Within r²SCAN+rVV10, an inhibitor layer of bis(dimethylamino)dimethylsilane (bound by SiMe2(NMe2)2 → SiC6H17N2* + ½ H2) on bare Ru(0001) slab (supercell area 1.57 nm², surface density 0.6 molecules per nm²) is found to have a work function φ of 3.82 eV.

Within r²SCAN+rVV10, pseudomorphic cobalt on aluminum (100) (3-ML overlayer) is found to have an E_vac − EF of 4.09 eV, a shortest distance between the first layer and substrate Al atoms of 2.47 Å, an abs(μ_spin) per atom (Hirshfeld, top layer) of 2.04 μ_B and a top-layer d-band centroid relative to the Fermi energy of -1.84 eV.

Within r²SCAN+rVV10, pseudomorphic rhodium on titanium (0001) (2-ML overlayer) (remark: the slab's magnetism may be an artefact) is found to have an E_vac − EF of 4.98 eV, a shortest distance between the first layer and substrate Ti atoms of 2.56 Å, an abs(μ_spin) per atom (Hirshfeld, top layer) of 1.35 μ_B and a top-layer d-band centroid relative to the Fermi energy of -1.47 eV.

A free-standing 0.46 nm diameter [111] nanowire of Al3Sc in Pm-3m (7 atoms per repeat, as Al5Sc2) was studied in RPBE on rescaled r²SCAN geometries (remark: this method missed its lab check on elements' work functions; partly reconstructed from the ideal cut), where its electron work function equals 3.49 eV.

pseudomorphic Ni/fcc-Co(110) (2-ML overlayer) was studied in r²SCAN+rVV10, where its E_vac − EF equals 4.43 eV, its shortest distance between the first layer and substrate Co atoms equals 2.50 Å, its Bader charge q per atom, first atomic layer equals -0.12 e, its abs(μ_spin) per atom (Hirshfeld, top layer) equals 0.99 μ_B and its top-layer d-band centroid relative to the Fermi energy equals -2.02 eV.

Within r2SCAN meta-GGA, a free-standing 0.72 nm thick (100) film of Cu in Fm-3m (4 atomic layers, with 7.8 F atoms/nm² adsorbed in an ordered layer on the top face) (remark: this method missed its lab check on elements' work functions) is found to have an electron work function W, mean of the top and bottom sides of 5.62 eV.

Within PBEsol on rescaled r²SCAN geometries, a suspended (110)-oriented film, 0.61 nm in thickness, of NiAl in Pm-3m, No. 221 (3 atomic layers thick, top surface covered by an ordered chlorine overlayer at 8.6 atoms nm⁻²) (remark: this method missed its lab check on elements' work functions) is found to have an electron work function W, mean of the top and bottom sides of 4.67 eV.

an adlayer of chd on Al-terminated RuAl(100) (1.61 nm² cell, chd: 1,3-cyclohexadiene) was studied in rev-vdW-DF2 (remark: a forced packing, past saturation), where its work function at a coverage of 3.1 per nm² equals 4.07 eV, its layer-averaged Bader charge of the adsorbates at a surface density of 3.1 nm⁻² equals -1.47 e, its work function at a coverage of 4.3 per nm² equals 4.22 eV, its layer-averaged Bader charge of the adsorbates at a surface density of 4.3 nm⁻² equals -1.20 e, its work function at a coverage of 5.0 per nm² equals 4.58 eV and its layer-averaged Bader charge of the adsorbates at a surface density of 5.0 nm⁻² equals -1.28 e.